First-principles data

KCuZrS3 (Cmcm), +2% biaxial strain in the (100) plane by DFT-PBE → distance from sulfur to the furthest atom in its first coordination sphere 2.668 angstrom, strain perpendicular to the (100) plane -0.510 %
Sn2SSe (Pmn21), -3% biaxial strain in the (010) plane by rev-vdW-DF2 → distance from sulfur to the furthest atom in its first coordination sphere 2.697 angstrom, strain perpendicular to the (010) plane 1.615 %
HfSnS2Se2 (Pm, no. 6), +2.4% biaxial strain parallel to (100), zero out-of-plane strain by PBE+D3(BJ) (remark: doubtful) → distance from sulfur to the furthest atom in its first coordination sphere 2.840 angstrom
TaW3S8 (Pmm2) by r²SCAN+D3(BJ) → distance from sulfur to the furthest atom in its first coordination sphere 2.449 angstrom
marcasite iron(II) disulfide (Pnnm, no. 58) by DFT-PBE → distance from sulfur to the furthest atom in its first coordination sphere 2.263 angstrom
WTiS4 (Imma), at 5 GPa by DFT (r2SCAN) → distance from sulfur to the furthest atom in its first coordination sphere 2.406 angstrom, volumetric change -6.549 %
PdSeS (Pca21, no. 29), (010) biaxial strain, ε = +3% by rev-vdW-DF2 → distance from sulfur to the furthest atom in its first coordination sphere 2.427 angstrom, strain perpendicular to the (010) plane -9.018 %
Ta3WS8 (Imm2, no. 44), (010) biaxial strain, ε = +1.2% by PBE+D3(BJ) → distance from sulfur to the furthest atom in its first coordination sphere 2.477 angstrom, strain perpendicular to the (010) plane -0.371 %
ordered GeS0.5Se0.25Te0.25 (Pm, no. 6), (001) biaxial strain, ε = +3% by rev-vdW-DF2 → distance from sulfur to the furthest atom in its first coordination sphere 2.532 angstrom, strain perpendicular to the (001) plane -2.068 %
Ta4S3Se5 (Pm), -1% biaxial strain in the (001) plane by PBE+D3(BJ) → distance from sulfur to the furthest atom in its first coordination sphere 2.469 angstrom, strain perpendicular to the (001) plane 0.277 %
alpha-tin(II) sulfide, +0.5% [001] uniaxial strain by rev-vdW-DF2 → distance from sulfur to the furthest atom in its first coordination sphere 2.692 angstrom, average Poisson strain -0.163 %
AgGaOS (Pmm2, no. 25), (010) biaxial strain, ε = -2.4% by DFT-PBEsol → distance from sulfur to the furthest atom in its first coordination sphere 2.483 angstrom, strain perpendicular to the (010) plane 2.402 %
In2S2Se (Cc, no. 9), (001) biaxial strain, ε = -3% by DFT-PBEsol → distance from sulfur to the furthest atom in its first coordination sphere 2.758 angstrom, strain perpendicular to the (001) plane 3.010 %
ordered WS0.5Se1.5 (Pmn21, no. 31) by r²SCAN+D3(BJ) → distance from sulfur to the furthest atom in its first coordination sphere 2.414 angstrom
BaSnS2 (P21/c, no. 14), (010) biaxial strain, ε = +2% by DFT (LDA) → distance from sulfur to the furthest atom in its first coordination sphere 2.616 angstrom, strain perpendicular to the (010) plane -1.215 %
paraelectric antimony sulfide iodide, -1.2% [010] uniaxial strain by r²SCAN+D3(BJ) → distance from sulfur to the furthest atom in its first coordination sphere 2.686 angstrom, average Poisson strain 0.365 %
CdMg2ZnS3Se (Cm), +2.4% biaxial strain in the (001) plane by DFT (r2SCAN) → distance from sulfur to the furthest atom in its first coordination sphere 2.565 angstrom, strain perpendicular to the (001) plane -3.449 %
ZnSiS3 (Cc, no. 9), +1.5% [001] uniaxial strain by DFT-PBEsol → distance from sulfur to the furthest atom in its first coordination sphere 2.429 angstrom, average Poisson strain -0.455 %
ordered GeS0.5Se0.5 (Pmn21, no. 31) by rev-vdW-DF2 → distance from sulfur to the furthest atom in its first coordination sphere 2.497 angstrom
ordered W0.5Mo0.5SSe (Cm, no. 8), (100) biaxial strain, ε = -0.75% by r²SCAN+D3(BJ) → distance from sulfur to the furthest atom in its first coordination sphere 2.410 angstrom, strain perpendicular to the (100) plane 0.444 %
stephanite (Ag5SbS4), (010) biaxial strain, ε = -1% by DFT-PBEsol → distance from sulfur to the furthest atom in its first coordination sphere 2.860 angstrom, strain perpendicular to the (010) plane 1.217 %
Pb6S3Se2Te (P2/m), -3% uniaxial strain along [100] by DFT-PBEsol → distance from sulfur to the furthest atom in its first coordination sphere 3.048 angstrom, average Poisson strain 1.013 %
ordered Sn0.25Ge0.75S0.5Se0.5 (Imm2, no. 44), P = 1 GPa by DFT-PBE → distance from sulfur to the furthest atom in its first coordination sphere 2.568 angstrom, volumetric change -5.282 %
antimony sulfide (Sb2S3) (Pnma, no. 62), -0.75% [010] uniaxial strain by PBE+D3(BJ) → distance from sulfur to the furthest atom in its first coordination sphere 2.667 angstrom, average Poisson strain 0.257 %